Simulation summary

Task: estimate the r2SCAN+rVV10 result for AlHMe2 adsorbed on TiN(111), with a full layer of NH in the places of the next N (non-dissociative adsorption, θ = 1.08 nm⁻²) (remark: an idealized termination; at best metastable, as a reacted form is lower in r2SCAN+rVV10).
Answer: surface deformation energy 0.78 eV, deformation energy of the adsorbate 0.66 eV, adsorbate-surface interaction energy E_int at the adsorbed geometry -2.63 eV and non-local dispersion part of the adsorption energy -0.35 eV

Task: estimate the scalar-relativistic ωB97M-V result for the isolated neutral Al–Mn diatomic system (lowest state found, referenced to the free atoms) (remark: not checked against measurements).
Answer: pair interaction energy at an interatomic distance of 1.6 Å 5.238 eV, pair interaction energy at an interatomic distance of 1.8 Å 2.435 eV, pair interaction energy at an interatomic distance of 2 Å 1.126 eV and pair interaction energy at an interatomic distance of 2.2 Å 0.157 eV

Task: estimate the PBEsol ΔSCF on r2SCAN+rVV10 geometries result for a C atom (in C3H8AlO2; bonded to 3 H and C; one of 2 alike) of the adsorbed product of the step O-AlMe(OiPr)* + H2O → O-Al(OH)(OiPr)* + CH4 (earlier: AlMe2(OiPr) monomer binds at O-H and loses Me as CH4) on (101) face of alpha-cristobalite SiO₂ carrying 4.9 hydroxyls per square nanometre as single silanols (surface concentration Γ = 0.61 nm⁻²) (remark: its lab check passed, but had no case like this; the product may have lower forms).
Answer: E_B(C 1s) (adsorbate-free surface E_vac = 0, calibrated to one experimental line) 290.07 eV

Task: estimate the r2SCAN+rVV10 result for the etch step HCl(g) → Cl (on 1 Ru) + H (on 1 O) (HCl splitting its H-Cl bond, starting over Ru and O) on Ru(0001), with a quarter layer of O in hcp hollows (2×2) (1.01 nm² cell).
Answer: ZPE contribution to the adsorption energy of the unreacted adsorbed state 0.05 eV and change in zero-point energy from the separated reactants to the product 0.12 eV

Task: estimate the r2SCAN+rVV10//rev-vdW-DF2 result for the reaction HI* → H* + I* on Mo(111) (remark: not checked against measurements).
Answer: energy change of the surface reaction, each species adsorbed on its own -2.67 eV

Q: What does LAK on r2SCAN geometries give for an O atom (bonded to 1 In and 3 Zn at 1.92 to 2.38 Å) in amorphous InGaZnO4 of low density (5.24 g/cm³) (defect-free, quenched sample 3) (remark: such values missed their lab check; a learned potential made the glass; the sign means little, as η is near 1)?
A: The ¹⁷O quadrupolar coupling constant C_Q is 3.71 MHz.

Task: estimate the r2SCAN ΔSCF on r2SCAN+rVV10 geometries result for an F atom (bonded to Hf of the surface; F-surface Hf 1.96 Å) of reacted NF3 (split into NO (with O from the slab, with no bond to the surface) and 3 × F (on Hf)) on bare m-HfO₂(1̄11) surface (surface concentration Γ = 0.76 nm⁻²) (remark: not checked against measurements; other products may be lower).
Answer: F 1s XPS chemical shift referenced to the F atom bonded to N in the free NF₃ molecule -5.57 eV, F 1s BE shift, initial-state part (reference: F bonded to N in gas-phase NF₃) -3.68 eV and final-state relaxation contribution to the F 1s chemical shift from fluorine bonded to nitrogen in the free NF₃ molecule -1.89 eV

Q: What does PBEsol on HSE06 geometries give for the ruthenium interstitial in diamond cubic silicon (Fd3̄m) (charge 0, spin 1, about Td symmetry, nucleus: Si with 4 Si at 2.36 Å, 6.08 Å from the atom with the most spin, mean of 24 alike) (remark: the isotropic part lacks core polarization)?
A: The isotropic HFCC of ²⁹Si is -1.88 MHz and the silicon-29 dipolar hyperfine coupling constant (A∥ − A_iso)/2 is -0.44 MHz.

Task: estimate the LAK + Landauer transport result for the Σ51 (551)[1-10] symmetric tilt grain boundary in fcc Rh (remark: the same calculation in r2SCAN missed its lab check).
Answer: area-specific resistance 0.400 fΩ m², 1 − T̄ (T̄ = mean electron transmission probability) 48.2 % and Landauer–Büttiker conductance per unit area 1.207 ×10¹⁵ S/m²

Task: estimate the rev-vdW-DF2 on r2SCAN+rVV10 geometries result for the reaction B-N + HF → B-F + H-N of one molecule with one B-N bond in threefold-coordinated (sp²) amorphous BN (one bond chosen for a low-lying TS, d(B–N) = 1.46 Å, ∠B–N–B = 95° and 139° from this bond, 3 N on the attacked B, 3 B on the leaving N) (remark: the same calculation in r2SCAN+rVV10 missed its lab check on reaction energies; the glass is a bond-switching model; other bonds change too).
Answer: energy change on reaction, starting from the free gas and the gas-free glass (negative when favoured) -2.08 eV

Q: What does PBEsol on r2SCAN geometries give for interstitial F at the intrinsic stacking fault on (111) in Ir (Fm-3m) (remark: not checked against measurements)?
A: The minimum segregation energy over the fault sites (E_seg < 0 when bound) is -0.077 eV.

Q: What does rev-vdW-DF2 give for isolated Zn atom on a suspended pristine 1H-NbS₂ monolayer (relaxed adsorption geometry)?
A: The q_Bader(Zn) is 0.81 e, the Hirshfeld-partitioned spin magnetization on Zn is 0.00 μB, the net spin moment is 0 μB, the closest Zn–S distance is 2.30 Å and the closest Zn–Nb distance is 2.85 Å.

Task: estimate the optB88-vdW//rev-vdW-DF2 result for the reaction IrCl(CO)3* + Al* → Ir(CO)3* + AlCl* on Al/Ir-terminated IrAl(110) (remark: this method puts whole depositions too far uphill).
Answer: energy change of the surface reaction, each species adsorbed on its own -1.69 eV

Q: What does harmonic transition-state theory on rev-vdW-DF2 give for the reaction cyclo[C(CH3)(SiH3)CHCHCHCH]* → (MeCp)* + SiH3* on Sc/Si-terminated ScSi(010) (axes c < a < b) (remark: this method missed its lab check on barriers; the program warned about an electronic state; it probably has a faster way to split)?
A: The log10 of the forward rate coefficient in s⁻¹ at 200 °C is 8.9, the log10 of the forward rate coefficient in s⁻¹ at 300 °C is 9.7, the log10 of the forward rate coefficient in s⁻¹ at 400 °C is 10.3, the log10(k_rev/s⁻¹) at 300 °C, per site at unit coverages is -1.5 and the log10 of the reactive sticking coefficient at 300 °C is 0.0.

Task: estimate the HSE06 on r2SCAN+rVV10 geometries result for antipolar o-ZrO₂ (Pbca) with 6.25% of cation sites occupied by La and 6.25% by Ta (zero stress, one Zr₂₈La₂Ta₂O₆₄ special quasirandom structure (SQS)) (remark: not checked against measurements).
Answer: theoretical band gap E_g (counting any defect levels) 5.12 eV